Compound	Space group	Case	Method	Remark	Result
Ta4Nb3MoC6	Pm	-	GGA-PBEsol	-	calculated density 11.58 g cm⁻³; average nearest-neighbor distance 2.165 Å; unit-cell parameter a 5.378 Å; b 3.102 Å; lattice constant c 10.22 Å; angle between the a and c axes of the conventional cell 100.1 deg
zirconium molybdenum telluride (ZrMoTe₈)	P422, No. 89	-	GGA-PBE	-	unit-cell parameter a 6.566 Å; lattice constant c 7.028 Å; calculated density 6.620 g cm⁻³; average nearest-neighbor distance 2.869 Å; min. internuclear distance 2.857 Å
indium gallium aluminum nitride (InGa₃Al₂N₆)	Cm, No. 8	Al_Ga[0] (site 1 of 3), 24 atoms/cell	HSE06@PBE	-	calculated largest gap near E_F 2.905 eV; calculated gap between the highest occupied and lowest unoccupied levels 2.905 eV
SiSn	P-6m2	(0001) surface, 20.9 Å film, hydrogen-capped	WC	-	IP 4.28 eV
D022 NbAl₃	I4/mmm, No. 139	Ga_Al (site 2 of 2), 1 of 27 replaced	GGA-PBE	-	density of states N(E) averaged over approximately E_F ± 0.4 eV 0.153 states/eV per atom
Ba₃SrMg₂P₃Cl₃	Cm, No. 8	-	GGA-PBEsol	-	formation energy from the elements -1.36 eV per atom
VPBr	P3m1, No. 156	-	MACE-MPA-0 (machine-learned potential)	doubtful: it includes the strain energy of another functional's geometry	formation energy from the elements -0.41 eV per atom
Nb₂MoCN₂	P6̄m2, No. 187	-	MACE-MPA-0 (machine-learned potential)	-	bulk elastic modulus 325 GPa